Calculated properties

Al(N(CH3)2)(Cp)* → Al(Cp)* + N(CH3)2* at the Al-terminated NiAl(100) surface / rev-vdW-DF2 / Al-N distance in the transition state (breaking bond): 3.07 Å / magnitude of the transition state's imaginary frequency (rigid slab): 135 cm-1 / net Bader charge on the adsorbate in the transition state: -3.21 e / zero-point correction to the forward barrier: -0.04 eV
reaction Al(N(CH3)2)2* → Al(N(CH3)2)* + N(CH3)2* on Al-terminated D023-ZrAl3(110) / rev-vdW-DF2 / Al-N distance in the transition state (breaking bond): 3.17 Å / magnitude of the transition state's imaginary frequency (rigid slab): 133 cm-1 / net Bader charge on the adsorbate in the transition state: -1.28 e / zero-point correction to the forward barrier: -0.05 eV